Sr6GeO8 (Fm-3m) / r²SCAN+D3(BJ)-ATM / harmonic average of the effective mass of holes over crystal directions 1.333 m_e
Zr₄Pt₄PbGeSn₂ (No. 8) / optB86b-vdW / harmonic average of the effective mass of holes over crystal directions 0.412 m_e
CaMgSe₂ (No. 160) / TASK / harmonic average of the effective mass of holes over crystal directions 0.541 m_e
VSbO₅ (No. 129) / rVV10 (remark: doubtful: it relaxed to a cell whose proportions differ from the given one's by over 8%) / harmonic average of the effective mass of holes over crystal directions 1.672 m_e / Voigt–Reuss–Hill shear modulus 35.59 GPa / modulus of elasticity (Hill average) 91.61 GPa / second-order elastic constant C11 176.4 GPa / second-order elastic constant C12 93.17 GPa
RbLi₂Bi (No. 225) / DFT (PBEsol) / harmonic average of the effective mass of holes over crystal directions 0.123 m_e / Voigt–Reuss–Hill shear modulus 8.54 GPa / modulus of elasticity (Hill average) 22.70 GPa / second-order elastic constant C11 52.60 GPa / second-order elastic constant C12 6.97 GPa
MgIn2SeSTe2 (P1) / DFT-LDA (remark: doubtful) / harmonic average of the effective mass of holes over crystal directions 0.261 m_e
TiSiC₂ (No. 8) / r2SCAN meta-GGA / harmonic average of the effective mass of holes over crystal directions 1.518 m_e
Zn4S2SeTe (P-4m2) / mTASK (remark: doubtful) / harmonic average of the effective mass of holes over crystal directions 0.486 m_e
BaSr₂O₃ (No. 164) / TASK (remark: doubtful) / harmonic average of the effective mass of holes over crystal directions 1.258 m_e
Ba₂Ca₄HfO₈ (No. 139) / r²SCAN+rVV10 / harmonic average of the effective mass of holes over crystal directions 0.781 m_e
LiYSSe (No. 160) / TASK / harmonic average of the effective mass of holes over crystal directions 0.991 m_e
Ga2Al2BN5 (R3m) / r2SCAN meta-GGA / harmonic average of the effective mass of holes over crystal directions 0.651 m_e